PET-OMAD-S+D3(BJ) (machine-learned potential) gives Al$_{2}$Ga$_{6}$Te$_{3}$Se$_{3}$S$_{2}$ (No. 6) an E$_{form}$ of -0.45 eV per atom. PET-OMat-S (machine-learned potential) gives Ir$_{4}$ZnAlB$_{4}$ (No. 12) (remark: doubtful: it relaxed to a cell whose proportions differ from the given one's by over 8%) an E$_{form}$ of -0.36 eV per atom. PBE predicts that Cd3Zn2S5 (Cm) has an E$_{form}$ of -0.71 eV per atom. SCAN predicts that a 2D form of Ge$_{4}$TeSe$_{3}$ (remark: doubtful: it includes the strain energy of another functional's geometry) has an E$_{form}$ of -0.06 eV per atom. MACE-MPA-0 (machine-learned potential) gives a 2D form of Y$_{3}$ICl$_{2}$ an E$_{form}$ of -1.42 eV per atom. r2SCAN predicts that NaAlO2 (P41212) has an E$_{form}$ of -2.81 eV per atom. Experiment gives NaAlO2 (Pna21) a formation enthalpy of -1135.1 kJ/mol, or -2.9411 eV/atom (298 K). PBEsol predicts that Li$_{3}$GaIn$_{2}$O$_{6}$ (No. 12) has an E$_{form}$ of -1.88 eV per atom. r2SCAN+D3(BJ) predicts that Ba$_{2}$Ag$_{2}$PBi (No. 187) (remark: doubtful: it includes the strain energy of another functional's geometry) has an E$_{form}$ of -0.78 eV per atom. SevenNet-0 (machine-learned potential) gives NiIr$_{3}$Ge$_{2}$Si$_{2}$ (No. 42) an E$_{form}$ of -0.44 eV per atom. PET-OMat-S (machine-learned potential) predicts that NiPdSi (No. 38) has an E$_{form}$ of -0.56 eV per atom. MS2 predicts that TaNb$_{7}$C$_{2}$N$_{2}$ (No. 6) (remark: doubtful: it includes the strain energy of another functional's geometry) has an E$_{form}$ of -0.71 eV per atom. LDA gives ScRuGe (No. 189) an E$_{form}$ of -0.84 eV per atom. PBEsol gives SnSi$_{2}$Ge$_{3}$ (No. 8) an E$_{form}$ of 0.06 eV per atom. PBEsol predicts that Cd$_{3}$Zn$_{2}$S$_{3}$Se$_{2}$ (No. 160) has an E$_{form}$ of -0.65 eV per atom. PBE predicts that Sn$_{3}$GeSi$_{8}$ (No. 1) (remark: doubtful: it includes the strain energy of another functional's geometry) has an E$_{form}$ of 0.11 eV per atom. LDA predicts that epsilon-CoSi has an E$_{form}$ of -0.77 eV per atom. Measurements on CoSi (P213) find a formation enthalpy of -24 kcal/mol (FeSi type).